First-principles data

Within HSE06 ΔSCF on r2SCAN+rVV10 geometries, a C atom (in CH3O3S; bonded to 3 H and S) of the adsorbed product of the step OH* + MeSO3H → O3SMe* + H2O on OH-terminated amorphous SiO₂ (4.1 OH nm⁻²) (coverage 0.69 per nm²) (remark: not checked against measurements; one small patch, and a learned potential made the glass; the surface is metastable, as it has a lower form; the product may have lower forms) is found to have a ΔBE(C 1s) vs. C bonded to 3 H and S in CH3SO3H(g) of -0.04 eV.
Within RPBE ΔSCF on r2SCAN+rVV10 geometries, a C atom (in C3H7ClSi; bonded to 2 H, C and Si) of reacted Si(nPr)Cl3 (split into C3H7ClSi (on O and Ru) and 2 × Cl (on Ru)) on O(2×2)/Ru(0001) surface with hcp-site O at 1/4 ML coverage (coverage 0.99 per nm²) (remark: not checked against measurements; other products may be lower) is found to have a core-level C 1s binding-energy shift (relative to C bonded to 2 H, C and Si in gaseous Si(nPr)Cl3, after adding the adsorbate-free surface's work function) of -1.78 eV.